Computed values

We ran SG4 on In substituting for Ge (site 4 of 4) in Ge4C (P-1) (1 in 24) (remark: doubtful: it includes the strain energy of another functional's geometry) and found that its substitution energy is 0.99 eV. When Au substituting for Ag in SrAgO2 (P4/mmm) (1 in 8) is calculated with SG4, the substitution energy is 0.00 eV. We ran HSE on Mg2NiSO3 (Amm2, #38) (remark: doubtful: it includes the strain energy of another functional's geometry) and found that its mixing enthalpy with respect to Cmmm Mg2NiO4 and Cmmm Mg2NiS4 is -4.979 meV per atom. We ran r2SCAN+D3(BJ)-ATM on the (110) surface of NaTaN2 (I-42d) (15.0 Å film) and found that its ionisation energy is 3.93 eV. We ran r2SCAN-L on S_i^{0} in Zn7S5Te2 (Cm, #8) (28-atom cell, from the pure elements) (remark: doubtful: it includes the strain energy of another functional's geometry) and found that its energy of formation is 1.80 eV. When the (001) surface of Fe4Zn3 (I4/mmm) (10.0 Å film) is calculated with PBEsol+DMFT, the maximum PM-phase persistent d-shell moment is 1.514 μB, the maximum instantaneous local moment of a d shell is 2.188 μB and the mass enhancement m*/m is 3.133. We ran r2SCAN+D3(BJ) on a free-standing 2D crystal of Sn3Ge3S4Se8 (remark: doubtful: it includes the strain energy of another functional's geometry) and found that its enthalpy of mixing from the two-dimensional end members Sn3S2Se4 and Ge3S2Se4 of the same structure type is 17.88 meV per atom. We ran DFT-LDA on the Ru-Co-Cu compound Ru2Co7Cu7 (P3m1, #156) (remark: doubtful: it includes the strain energy of another functional's geometry) and found that its formation energy per atom is 0.16 eV atom⁻¹. When ordered CdS0.5Te0.25Se0.25 (I-4, #82) is calculated with GGA-PBEsol (remark: doubtful), the direction-averaged optical dielectric constant is 7.739 and the zero-frequency electronic refractive index (directional average) is 2.782. We ran HSE on B11 TiCu and found that its average DOS within approximately ±0.4 eV of the Fermi level is 0.431 states/eV per atom. When a sheet of SbTeBr (P3m1) (1 layer) is calculated with r2SCAN+D3(BJ), the nearest-neighbor distance averaged over all atoms is 2.982 Å, the separation of the outermost nuclei along the surface normal is 3.516 Å and the lattice parameter along the a axis is 4.187 Å. We ran r²SCAN on Br_Te in Pt2Bi3Te (platinum bismuth telluride) (P-3, #147) (1 in 6) and found that its lattice parameter along the a axis is 8.103 Å, its cell length c is 5.687 Å, its average nearest-neighbor distance at the 3-coordinate dopant site is 2.663 Å and its change in cell volume per atom is -0.356 %. When Zr2TiS6 (C2/m) is calculated with DFT-LDA, the computed VBM–CBM gap is 0.46 eV. We ran r2SCAN+SOC on a (001)-oriented surface of Ba-Mg-Ag compound BaMgAg (Pnma, #62) (9.0 Å film) (remark: doubtful) and found that its average DOS within approximately ±0.2 eV of the Fermi level is 0.760 states/eV per atom. When Fe substituting for Cr in Ta3Nb2CrC6 (P3m1) (1 in 4) is calculated with r²SCAN, the lattice parameter along the a axis is 3.150 Å, the cell length c is 15.15 Å, the average nearest-neighbor distance at the 6-coordinate dopant site is 2.162 Å and the change in cell volume per atom is -0.090 %. When In_Ta (3-fold site) in Ta3AlC2 MAX phase (1 in 24) is calculated with HSE (remark: doubtful: it includes the strain energy of another functional's geometry), the substitution energy is 4.39 eV.